| crystal | symmetry | case | method | result |
|---|---|---|---|---|
| RhMn | - | (110)-oriented slab, thickness ≈ 8 Å, Fe substituted for the outermost Mn | GGA-PBEsol | mean NN distance 2.532 Å; thickness d from the bottommost to the topmost atom 6.360 Å; substituent–host nearest-neighbor distance in the film 2.587 Å |
| MgZn3O4 | R3m | (11-20) surface, 4.8 Å film | DFT-LDA | CBM depth below vacuum 4.28 eV |
| AlAu4(10-11) surface | R-3m | 5.1 Å slab | GGA-PBEsol | γ_surf 1.00 J/m2 |
| NiZnRb2Cl6 | P-3 | - | DFT-LDA | maximum local spin moment 1.387 μ_B |
| CaTe2 | Pa-3 | P substituting for Te, 1 in 16 | HSE | calculated largest energy gap near the Fermi level 1.227 eV; calculated ε(lowest unoccupied) − ε(highest occupied) 0.898 eV; net spin magnetization integrated over the cell 1 μ_B; maximum local spin moment 0.274 μ_B |
| ZnNi3 | Pm-3m | Cu_Zn defect, Cu doping level: 25% | SCAN | DOS within ~0.4 eV of EF 0.858 states/eV per atom; spin polarization around the Fermi energy -52.11 %; net spin magnetization integrated over the cell 5.959 μ_B; maximum local spin moment 0.522 μ_B |
| D023 Al3Zr(100) surface | - | 8.0 Å slab | DFT-LDA | DOS within ~0.2 eV of EF 0.551 states/eV per atom |
| ordered Si0.5Sn0.25Ge0.25 | Pm | - | PET-OMAD-S (machine-learned potential) | atomic volume 23.9 Å³/atom |